Simulation summary

According to r²SCAN+D3(BJ)-ATM, an ultrathin sheet of W₂Mo₃S₄Se₆ (space group #8) (number of layers: 2) (remark: doubtful) has an E_vac − E_CBM of 4.02 eV.
According to r²SCAN, Sb_Te in Ba₂Ag₂SeTeF₂ (space group #99) (substituted fraction x = 1/4) has an a-axis lattice constant of 4.438 Å, a c lattice constant of 9.677 Å, a doped-site bond distance d_avg, averaged over the 4 nearest neighbours of 2.775 Å and a ΔV/V (per-atom volumes) of 0.153 %.
According to PBEsol, ScCo₂NiC (space group #123) has a N(E) within ~0.4 eV of E_F of 0.681 states/eV per atom.
According to HSE06, neutral Hᵢ in Ti₂Si₃C₅ (space group #44) (50-site supercell, all Δμ = 0 relative to the elemental phases) (remark: doubtful: it includes the strain energy of another functional's geometry) has a formation energy E_f of 0.65 eV.
At the PBEsol level, Rh4CoGa5 (space group P4/mmm) shows a lowest zone-center optical phonon frequency (negative if imaginary) of 54.10 1/cm.
At the PBEsol level, In_Cu in Ca₂CuO₃ (dicalcium cuprate) (space group #71) (substituted fraction x = 1/5) shows a N(E) within ~0.4 eV of E_F of 0.167 states/eV per atom.
At the LDA level, a La₄AgIn(110) slab (space group #123) (film thickness 11.1 Å) shows a calculated VBM–CBM gap of 0.00 eV.
According to PBEsol, a Cd₃Hg₂STe₄(010) slab (space group #1) (film thickness 9.0 Å) has a surface energy σ of 0.23 J/m2.
At the LDA level, a CuAl₃(112̄0) slab (space group #166) (film thickness 7.0 Å) shows an E_vac − E_F of 4.13 eV.
According to r²SCAN+D3(BJ), ZrSnS₄ (space group #15) has an enthalpy of formation of -1.16 eV atom⁻¹.
At the HSE06 level, neutral C_N in a sheet of NiCuC₄N₄ (supercell size: 20 atoms) shows an E_vac − E_CBM of 5.50 eV.
At the HSE06 level, the (10-10) surface of KRhTe2 (space group P-3m1) (10.6 Å film) shows an ionization potential of 4.36 eV.